Computed values

* Y3O4Br (Cmcm), interstitial Br: r2SCAN with HSE06 band edges emission width at 300 K (electron capture at charge 0) 0.65 eV
* clinopyroxene CaZnGe2O6 (C2/c), Al on Ge's site: r2SCAN with HSE06 band edges (remark: further charges may be stable) emission width at 300 K (electron capture at charge 0) 0.67 eV
* La2O7Zr2 (C2/m), v_O defect, site 2c at 0 0 0.5: r2SCAN with HSE06 band edges emission width at 300 K (hole capture at charge +1) 0.64 eV
* CMgN2 (P6_3/mmc), Al_Mg defect: r2SCAN with HSE06 band edges (remark: further charges may be stable) emission width at 300 K (hole capture at charge 0) 1.13 eV
* GaNaO2 (Pna2_1), N_O defect, site 4a at 0.11 0.16 0.44: r2SCAN with HSE06 band edges emission width at 300 K (hole capture at charge -1) 0.60 eV
* Bi6HfO16P2 (C2), Sn_Bi defect, site 4c at 0.01 0 0.35: r2SCAN with HSE06 band edges emission width at 300 K (electron capture at charge 0) 0.66 eV
* YScO3 (P63cm), N on O's site, site 4b at 1/3 2/3 0.25: r2SCAN with HSE06 band edges emission width at 300 K (electron capture at charge 0) 0.70 eV
* AlGeP (P3m1), v_Ge defect, site 1c at 2/3 1/3 0.65: r2SCAN with HSE06 band edges (remark: further charges may be stable) emission width at 300 K (hole capture at charge -1) 0.25 eV